MS1 run on Ni5Pd3Cu4Sn4 intermetallic [Pmmm, #47] (remark: doubtful: it includes the strain energy of another functional's geometry) finished: E_mix (ref. Pd2CuSn and Ni2CuSn, both Pmmm) = 21.99 meV per atom